With r2SCAN ΔSCF on r2SCAN+rVV10 geometries, we obtain for a surface Ir atom (bonded to H and 9 Ir, and to Se of the adsorbate; 0.1 Å above the adsorbate-free surface's top heavy atom) beside reacted H2Se (split into Se (on Ir) and 2 × H (on Ir)) on uncovered (111) face of iridium (surface coverage 0.98 nm⁻²) (remark: its lab check passed, but had no case like this; other products may be lower) a core-level Ir 4f7/2 binding energy (from the Fermi level, calibrated to one measured line) of 60.55 eV, a core-level Ir 4f7/2 binding-energy shift (relative to the substrate's own line) of -0.26 eV, an initial-state part of the Ir 4f7/2 shift (relative to the substrate's own line) of -0.33 eV and a final-state (screening) part of the Ir 4f7/2 shift (relative to the substrate's own line) of 0.07 eV.